Computed values

Within DD-RSH-CAM, trigonal BaO6PtTe in P312 is found to have a computed Eg of 5.42 eV. triclinic C28H30O2S2 in P-1 (at p = 2 GPa) was studied in DD-r²SCANH, where its computed Eg equals 2.22 eV. Within HSEsol, trigonal Ge2Pt2Ru5Si2 in P3m1 (at p = 20 GPa) is found to have a computed Eg of 0.00 eV. Within SCAN+rVV10, tetragonal Mn2NiPdPt2 in P4mm is found to have a computed Eg of 0.00 eV. cubic InPd3 in Pm-3m (+1.2% (110) biaxial strain) was studied in r²SCAN, where its computed Eg equals 0.00 eV. Within HSE06, tetragonal ordered GaP0.875Sb0.125 in I-42m (+0.8% (001) biaxial strain) is found to have a computed Eg of 1.90 eV. orthorhombic selenium trioxide in Cmcm (at p = 1 GPa) was studied in r²SCAN, where its computed Eg equals 2.70 eV. monoclinic RbRuS2 in C2/c (at p = 4.5 GPa) was studied in GGA-PBEsol, where its computed Eg equals 0.00 eV. triclinic C7H10Se5 in P1 was studied in LDA, where its computed Eg equals 1.36 eV. Within LDA, TaS2 in Fmm2 (started as Fmm2) is found to have a computed Eg of 0.00 eV. Within HSE06, triclinic Al2Au3GaTi3Zn3 in P-1 (P-1 ordering, 67% unlike pairs) is found to have a computed Eg of 0.00 eV. Within GGA-PBEsol, a nanosheet of NpO5S (in-plane strain: +2.4%, biaxial) (remark: doubtful) is found to have a computed Eg of 0.00 eV. monoclinic NiPdSi4Ti2 in Pm (-3.6% [010] uniaxial strain, lateral dimensions fixed) was studied in HSE06, where its computed Eg equals 0.00 eV. trigonal MoS2Se4Sn2 in P3m1 (at p = 3 GPa) was studied in HSEsol, where its computed Eg equals 0.00 eV. Within WC, tetragonal As3Ga2In3Sb2 in I-4m2 (-1.6% uniaxial deformation along [100]) is found to have a computed Eg of 0.00 eV. orthorhombic CoNb in Pmma was studied in HSE06, where its computed Eg equals 0.00 eV.